{"formula": "CrB-type SrGe", "case": "r2SCAN structure, axes c < a < b", "xc": "r2SCAN meta-GGA", "ρ₀λ product along a (constant mean free path approximation) [×10⁻¹⁶ Ω m²]": 42.5, "resistivity–mean free path product for transport along b, constant-λ approximation [×10⁻¹⁶ Ω m²]": 94.0, "(ρ₀λ)_c, constant mean free path [×10⁻¹⁶ Ω m²]": 25.8, "ρλ product (constant mean free path, from the direction-averaged conductivity) [×10⁻¹⁶ Ω m²]": 41.1}
{"formula": "La2IrIn8", "sg": "P4/mmm", "case": "r2SCAN structure", "xc": "r2SCAN meta-GGA", "ρ₀λ product along a (constant mean free path approximation) [×10⁻¹⁶ Ω m²]": 14.4, "(ρ₀λ)_c, constant mean free path [×10⁻¹⁶ Ω m²]": 35.7, "ρλ product (constant mean free path, from the direction-averaged conductivity) [×10⁻¹⁶ Ω m²]": 18.0}